Simulation summary

rev-vdW-DF2 gives GePbS₃ in P2₁/c, monoclinic a calculated minimum direct band gap of 1.718 eV. As measured, it has a band gap of 2.4 eV (monoclinic). AM05 predicts that the (10-10) surface of wurtzite AlSb in P63mc (7.5 Å film) has a calculated minimum direct band gap of 1.175 eV. Experimentally, AlSb (F-43m) has a smallest direct gap of 2.22 eV (single crystal, 300 K, p-type, electroreflectance). DFT (PBEsol) gives the θ-alumina (110) surface in C2/m, monoclinic (11.3 Å slab) a calculated minimum direct band gap of 2.737 eV. Measurements on bulk Al2O3 (sapphire, R-3c) find a band gap of 9.0 eV (300 K). PBE0@PBE gives a two-dimensional crystal of HfSe₆Zr₂ in P-31m, trigonal (2L) a calculated minimum direct band gap of 2.672 eV.